Q: What does PET-OMat-S (machine-learned potential) give for Ni2CoMn (P4/mmm, no. 123)?
A: The c44 is 127.3 GPa and the Hill-averaged Poisson ratio is 0.273.

Task: estimate the rVV10 result for Pb at the B position (Pb_B) in h-boron nitride (P6_3/mmc, no. 194) (1-in-24 replacement).
Answer: energy of substitution 7.93 eV

Q: What does r2SCAN give for Cu7YO12 (Im-3, no. 204)?
A: The a-axis length is 7.223 Å.

Task: estimate the r2SCAN result for a (11-20)-oriented Ga2Mg2Ca2Sr surface (R-3m, no. 166) (12.1 Å thick film).
Answer: surface formation energy 0.82 J/m^2

As measured, Ta2O5 (phase not stated) has a band gap of 4.0 eV.
Q: What does mBJ give for ditantalum pentoxide (Pmmn, no. 59)?
A: The theoretical largest eigenvalue gap in the neighborhood of the Fermi level is 3.752 eV and the theoretical E_LUMO − E_HOMO is 3.752 eV.

Task: estimate the r2SCAN result for a neutral Cu-site vacancy (V_Cu) in CuGe2P3 (Imm2, no. 44) (supercell of 30 atoms).
Answer: DOS near EF (about ±0.4 eV) 0.125 states/eV per atom

Task: estimate the HSE06 result for a neutral W-site vacancy (V_W) in RuWNbTi (Pmmm, no. 47) (32-site supercell, all Δμ = 0 relative to the elemental phases) (remark: doubtful: it includes the strain energy of another functional's geometry).
Answer: formation enthalpy 2.05 eV

Q: What does HSE06 give for Cd at the Ga position (Cd_Ga) (5-fold site) in Ga3PtBa (C2/c, no. 15) (1-in-18 replacement)?
A: The energy of substitution is 0.72 eV.

Q: What does HSE06 give for Te at the S position (Te_S) (site 1 of 4) in CoLi2GeS4 (Pc, no. 7) (1-in-16 replacement)?
A: The a-axis length is 6.321 Å, the b is 6.567 Å, the unit-cell parameter c is 10.11 Å, the average nearest-neighbor distance at the 4-coordinate dopant site is 2.608 Å and the volumetric strain based on volume per atom is 2.528 %.

Q: What does r2SCAN give for neutral antisite Ag on the Pb sublattice (Ag_Pb) (site 1 of 2) in Pb2AgLiCl6 (R3, no. 146) (supercell of 40 atoms)?
A: The mean outward relaxation of the nearest neighbours around the defect is -0.093 Å and the max. displacement of host atoms is 0.281 Å.

Q: What does optB88-vdW give for a sheet of ZrSeTe (P2_1/m, no. 11) (thickness 1 layer)?
A: The work function is 5.08 eV.

Q: What does r2SCAN give for Sb at the Si position (Sb_Si) (next to 1 Mo, 5 Si and 4 W) in Mo2W2TaSi10 (I4/mmm, no. 139) (dopant: Sb, 5%)?
A: The a-axis length is 3.244 Å, the unit-cell parameter c is 39.71 Å, the average nearest-neighbor distance at the 10-coordinate dopant site is 2.715 Å and the volumetric strain based on volume per atom is 2.449 %.

Q: What does r2SCAN give for a (100) film of Pd2BaSb2 (roughly 7 angstroms thick)?
A: The DOS near EF (about ±0.2 eV) is 0.642 states/eV per atom.

Task: estimate the r2SCAN result for Ti at the Nb position (Ti_Nb) in NiNbB (P-62m, no. 189) (1-in-9 replacement).
Answer: energy of substitution -0.34 eV

Q: What does HSE06 give for Sn substituting for Bi in CaScBi2 (R-3m) (1 in 14)?
A: The DOS near EF (about ±0.4 eV) is 0.281 states/eV per atom.

Q: What does HSE06 give for the (11-20) surface of ScInO (R-3m) (10.3 Å film)?
A: The work function is 2.91 eV.

Q: What does HSE06 give for Al substituting for Ge (site 1 of 3) in SrGe2O5 (P-1) (1 in 8)?
A: The theoretical largest eigenvalue gap in the neighborhood of the Fermi level is 3.322 eV, the theoretical E_LUMO − E_HOMO is 0.333 eV, the net spin magnetic moment per cell is 1 μ_B and the maximum local spin moment is 0.340 μ_B.

As measured, undoped HgO (Pnma) has a band gap of 2.2 eV.
Task: estimate the HSE06+D3(BJ) result for Bi at the Hg position (Bi_Hg) in montroydite (mercury monoxide) (dopant: Bi, 12.5%).
Answer: theoretical largest eigenvalue gap in the neighborhood of the Fermi level 1.560 eV and theoretical E_LUMO − E_HOMO 0.000 eV

Task: estimate the r2SCAN result for the (11-20) surface of Ac2S2Te (P-3m1) (9.7 Å film).
Answer: valence band maximum below the vacuum level 4.55 eV

Q: What does SevenNet-0 (machine-learned potential) give for AlNiPtMg (F-43m, no. 216)?
A: The arithmetic mean of the Voigt and Reuss shear moduli is 21.77 GPa, the Hill-averaged Young's modulus is 62.09 GPa, the c11 is 147.9 GPa, the c12 is 135.8 GPa, the c44 is 47.41 GPa and the Hill-averaged Poisson ratio is 0.426.

Task: estimate the PET-MAD-S 1.6 (machine-learned potential) result for Bi2GaIn (I-42d, no. 122).
Answer: arithmetic mean of the Voigt and Reuss shear moduli 20.21 GPa, Hill-averaged Young's modulus 51.18 GPa, c11 54.02 GPa, c12 28.17 GPa, c13 27.23 GPa and c33 55.02 GPa

Q: What does TM give for Sb at the As position (Sb_As) (site 5 of 5) in Al3In5P3As5 (Pm, no. 6) (1-in-10 replacement)?
A: The theoretical largest eigenvalue gap in the neighborhood of the Fermi level is 0.870 eV and the theoretical E_LUMO − E_HOMO is 0.870 eV.

Task: estimate the HSE06 result for Pb6Se5Te (P-3m1).
Answer: theoretical minimum direct band gap 0.869 eV

Task: estimate the vdW-DF-cx result for Al3Cu2NiZr3 (P-62m, no. 189).
Answer: DOS near EF (about ±0.4 eV) 0.586 states/eV per atom

Task: estimate the LDA result for CoTiSi4 (R-3m, no. 166).
Answer: DOS near EF (about ±0.2 eV) 0.319 states/eV per atom

Task: estimate the HSE06+D3(BJ) result for Nb2PdS4Se2 (C2/m, no. 12) (remark: doubtful: it includes the strain energy of another functional's geometry).
Answer: formation enthalpy -0.96 eV per atom

Q: What does HISS give for a neutral Cl-site vacancy (V_Cl) in a sheet of palladous chloride (supercell of 36 atoms)?
A: The valence band maximum below the vacuum level is 7.46 eV.

Q: What does HSE06+D3(BJ) give for Re at the Ga position (Re_Ga) in β-gallium monosulfide (1-in-16 replacement) (remark: doubtful: it includes the strain energy of another functional's geometry)?
A: The energy of substitution is 4.12 eV.

Q: What does r2SCAN+D3(BJ) give for Bi at the Te position (Bi_Te) (next to 3 Cd and 1 Zn) in ZnCd3SeTe3 (Pmm2, no. 25) (1-in-12 replacement)?
A: The theoretical largest eigenvalue gap in the neighborhood of the Fermi level is 0.523 eV and the theoretical E_LUMO − E_HOMO is 0.000 eV.

Task: estimate the r2SCAN result for CdMgBa2 (P4/mmm, no. 123).
Answer: longitudinal sound speed in the polycrystalline material 2.846 km/s, transverse elastic wave velocity in the polycrystal 1.675 km/s and Debye temperature from elastic constants 161.8 K

Q: What does PBEsol give for Fe substituting for Ru in Ti3MoRu2 (P4/mmm) (1 in 8)?
A: The DOS near EF (about ±0.4 eV) is 0.678 states/eV per atom.

Task: estimate the r2SCAN+D3(BJ) result for a sheet of vanadium(IV) oxyfluoride (Imm2, no. 44) (3L).
Answer: valence band maximum below the vacuum level 7.34 eV